r²SCAN run on RbNaPH (P3m1, #156), in the KNaPH lattice finished: calculated VBM–CBM gap = 1.74 eV
r²SCAN run on La4Ru4SiGe3 (I4mm, #107) finished: DOS near E_F (about ±0.4 eV) = 0.667 states/eV per atom, highest Gamma-point phonon wavenumber of the calculated cell = 340.5 cm⁻¹, mixing energy relative to LaRuGe and LaRuSi in the P4/nmm structure = 0.157 meV atom⁻¹
N12 run on Hg4CdSeTe4 (R3m, #160) finished: atomic volume = 34.1 A^3/atom
r²SCAN run on Ra3Sr3S2O4 (P-1, #2) finished: ΔE_f = -2.48 eV per atom